| formula | symmetry | case | theory | remark | result |
|---|---|---|---|---|---|
| ScInGa₂N₄ | R3m, rhombohedral | - | DFT (PBE) | - | theoretical band gap 1.12 eV |
| Ti₂SSe₂Te | P3m1, trigonal | +3% biaxial strain in (0001), no Poisson relaxation | optB88-vdW | - | theoretical band gap 0.00 eV |
| wurtzite cadmium oxide | - | (112̄0) plane strained biaxially by +2% | PBE+D3 | - | energy relative to the unstrained cell 3.409 meV/atom; mean in-plane stress, positive in tension 1.786 GPa |
| PdCoOS | R3m, rhombohedral | - | DFT (PBEsol) | - | volume 12.5 Å³/atom |
| gallium antimonide | - | - | LAK | - | volume 30.7 Å³/atom |
| Zr₁₀Al₆O | P3̄1m, trigonal | - | DFT-LDA | - | density of states within about 0.4 eV of the Fermi level 0.867 states/eV per atom |
| CoCuAl₂ | R3m, rhombohedral | - | r2SCAN meta-GGA | - | density of states within about 0.2 eV of the Fermi level 0.378 states/eV per atom; mean Fermi velocity 5.401 10⁵ m/s; spin polarisation near the Fermi level -4.85 %; largest spin moment on one atom 1.600 μB |
| Li₂CdZnP₂ | R3m, rhombohedral | (0001) plane strained biaxially by +1% | DFT (PBEsol) | doubtful | mean electronic relative permittivity 10.73; long-wavelength refractive index (mean over directions) 3.276 |